Computed values

[SevenNet-l3i5 (machine-learned potential)] MgBePb2As4 (I-4): elastic tensor component C44 = 17.06 GPa, Hill-averaged Poisson ratio = 0.390, aggregate compressional wave velocity VP = 3.399 km s⁻¹, transverse elastic wave velocity in the polycrystal = 1.444 km s⁻¹, ΘD (elastic) = 162.1 K
[HISS] Sn2AsS (R-3m), -2.4% uniaxial strain along [11-20]: average volume per atom = 23.4 Å³/atom
[HSE06 hybrid DFT] Ca2PtO4 (Pbam): average volume per atom = 12.5 Å³/atom
[r2SCAN meta-GGA] monoclinic CoAgTe4 (P2/m, No. 10), under 0.5 GPa pressure: D(E) averaged from about 0.2 eV below to about 0.2 eV above EF = 0.404 states/eV per atom
[DFT (PBEsol)] tetragonal CsK4CuO2Se (P4/mmm, No. 123), +0.75% strain applied along the [001] axis (remark: doubtful): static dielectric constant κ = 9.2
[DFT (PBEsol)] KHg2InSe4 (I222): calculated Eg^dir = 1.468 eV
[DD-RSH-CAM] triclinic ordered BaAl0.5Ga1.5O4 (P1, No. 1): calculated band gap = 7.05 eV
[HSE06 hybrid DFT] rhombohedral FrKI2 (R-3m, No. 166): average volume per atom = 53.8 Å³/atom